r²SCAN predicts that Ag2AsCuS4(110) surface (I-4, #82) (top layer S, then AgCu, from the bulk band edges) has an ionization potential (IP) of 6.15 eV.
HSE06 gives the (0001) surface of AlGeO3 (P-31m) (ending in Ge over 3 O, from the bulk band edges) an ionization potential (IP) of 6.84 eV.
HSE06 gives Ca4GeN4(10-1) surface (P21/c, #14) (top layer Ge, then N, from the bulk band edges) an ionization potential (IP) of 4.48 eV.
HSE06 gives the (101) surface of MnSnGeO6 (P42nm) (ending in O over MnO, from the bulk band edges) an ionization potential (IP) of 8.57 eV.
r²SCAN predicts that CdCu2S3SeSn(010) surface (Cm, #8) (top layer CdSnSeS, then CuS, from the bulk band edges) has an ionization potential (IP) of 5.26 eV.
HSE06 predicts that As2CaMg2(10-12) surface (P-3m1, #164) (top layer half a layer of Ca, then Mg, from the bulk band edges) has an ionization potential (IP) of 3.72 eV.
r²SCAN predicts that LiSe2Tb(10-17) surface (R-3m, #166) (top layer half a layer of Li, then Se, from the bulk band edges) (remark: 4f levels left out) has an ionization potential (IP) of 5.22 eV.
HSE06 predicts that the (10-11) surface of BaGe7P12 (R-3) (ending in Ba over Ge, from the bulk band edges) has an ionization potential (IP) of 3.70 eV.
HSE06 predicts that α-O8S2Zr(100) surface (top layer O (out of 3 O), then O, O, half a layer of S, 2 O (out of 3 O) and S, from the bulk band edges) has an ionization potential (IP) of 10.78 eV.
r²SCAN gives the (001) surface of WSiO5 (C2/c) (ending in half a plane of SiO over O, from the bulk band edges) an ionization potential (IP) of 9.01 eV.
HSE06 predicts that ILiO3(110) surface (Pna21, #33) (top layer LiO, then Li, from the bulk band edges) has an ionization potential (IP) of 7.81 eV.
HSE06 predicts that C4H14Br4N2Pb(001) surface (P-1, #2) (top layer 2 H, then 2 H and N, from the bulk band edges) has an ionization potential (IP) of 5.54 eV.
HSE06 predicts that the (131) surface of Mg6SeS5 (C2/m) (ending in Mg6SeS5 over Mg6SeS5, from the bulk band edges) has an ionization potential (IP) of 5.78 eV.
HSE06 predicts that C18H30CdN4O6S2(001) surface (P-1, #2) (top layer H, then 2 H, OH, H and C2H2, from the bulk band edges) has an ionization potential (IP) of 6.17 eV.
r²SCAN predicts that the (01-15) surface of SrB2S4 (R-3) (ending in half a plane of S over 2 S and B, from the bulk band edges) has an ionization potential (IP) of 6.73 eV.
r2SCAN+rVV10 predicts that Se2Te(111) surface (C2/m, #12) (top layer half a layer of Se2Te, then Se2Te, from the bulk band edges) has an ionization potential (IP) of 5.03 eV.
HSE06 gives Ba2CaO6Pd3(001) surface (Fmmm, #69) (top layer half a layer of Ba, then 2 O, from the bulk band edges) an ionization potential (IP) of 2.93 eV.
r²SCAN predicts that BaF22Sb2Xe5(010) surface (Fmmm, #69) (top layer 2 F, then 2 F, from the bulk band edges) has an ionization potential (IP) of 8.54 eV.
r²SCAN gives CaCu2O4(110) surface (I41/a, #88) (top layer half a layer of Ca, then O, from the bulk band edges) an ionization potential (IP) of 5.90 eV.
r²SCAN predicts that a (010)-oriented surface of open-framework Si (Si24) (top layer half a layer of Si, then Si, from the bulk band edges) has an ionization potential (IP) of 4.62 eV. As measured, Si (Fd-3m) has an ionisation energy of 5.15 eV (photoelectric threshold).
HSE06 predicts that the (101) surface of Rb2HgO2 (I4/mmm) (ending in Rb over O, from the bulk band edges) has an ionization potential (IP) of 3.99 eV.
r2SCAN+rVV10 gives GeInTe3(0001) surface (P-31m, #162) (top layer 3 Te, then Ge, from the bulk band edges) an ionization potential (IP) of 5.44 eV.
r²SCAN gives Rb2UO2Cl4·2H2O(010) surface (P-1, #2) (top layer Cl, then H, from the bulk band edges) an ionization potential (IP) of 7.34 eV.
r²SCAN predicts that NaTb(SO4)2·H2O(11-20) surface (P3121, #152) (top layer 2 O, then 2 O and 2 O, from the bulk band edges) (remark: 4f levels left out) has an ionization potential (IP) of 8.02 eV.
HSE06 gives the (001) surface of Ba3Ga2N4 (Pnna) (ending in 3 Ba over 2 N, from the bulk band edges) an ionization potential (IP) of 2.41 eV.
r²SCAN gives the (111) surface of Mg2VN3 (C2/c) (ending in N over Mg2VN2, from the bulk band edges) an ionization potential (IP) of 3.88 eV.
HSE06 predicts that GeP3Rb5(100) surface (Pnma, #62) (top layer Rb, then Rb, from the bulk band edges) (remark: The ionisation energy lies outside the usual range, so it may be wrong) has an ionization potential (IP) of 1.80 eV.
r²SCAN gives Ba2Bi2O5(011) surface (P21/c, #14) (top layer Bi, then O, from the bulk band edges) an ionization potential (IP) of 4.07 eV.
HSE06 predicts that AuPb4Rb3(010) surface (Pmmn, #59) (top layer half a layer of Rb, then Pb, from the bulk band edges) (remark: The ionisation energy lies outside the usual range, so it may be wrong) has an ionization potential (IP) of 1.63 eV.
r²SCAN predicts that Al2Cs2O9P2(1-11) surface (P-1, #2) (top layer O, then O and AlO, from the bulk band edges) has an ionization potential (IP) of 7.58 eV.
HSE06 predicts that the (112) surface of SrPdF4 (I4/mcm) (ending in F over 2 F, from the bulk band edges) has an ionization potential (IP) of 7.16 eV.
r²SCAN gives BiO4Zr(01-1) surface (P-1, #2) (top layer O, then O and O, from the bulk band edges) an ionization potential (IP) of 6.16 eV.